Computed values

monoclinic Ni-Au-Zn-Cu compound Ni6Au3ZnCu2 [C2/m]; PBEsol; calculated bandgap: 0.00 eV
rhombohedral cobalt platinum silicide Co3PtSi4 [R3]; PBEsol; wavenumber of the lowest-lying optical phonon at the Brillouin zone centre (negative if imaginary): 118.8 cm-1; ρph(300 K) in the ab plane: 42.79 μΩ·cm; e-ph resistivity at 300 K (I ∥ c): 38.42 μΩ·cm; electron-phonon coupling strength λ: 0.348; electronic MFP λe (T = 300 K): 4.463 nm
trigonal scandium zirconium tin carbide ScZrSnC [P-3m1]; HSE06; wavenumber of the lowest-lying optical phonon at the Brillouin zone centre (negative if imaginary): 65.11 cm-1
La2SnSe [R-3m]; PBEsol; length of lattice vector a: 4.427 Å; lattice parameter c: 21.74 Å; theoretical density: 6.420 g/cm³; mean nearest-neighbor separation: 3.110 Å
tetragonal ordered Ta0.2Nb0.8 [I4/mmm], with the lattice vectors of TaMo4; LDA; density of states within about 0.2 eV of the Fermi energy: 1.332 states/eV per atom
orthorhombic Nb-V-Zn compound Nb2V3Zn [Amm2]; PBEsol; B0: 173 GPa
monoclinic ordered CdSiP0.5Sb0.5As [C2]; r2SCAN; electron effective mass: 0.12 m0
RbHS [P21/m], +1.5% biaxial strain in the (010) plane; PBEsol (remark: doubtful: two programs disagree under PBEsol); static dielectric constant κ: 7.9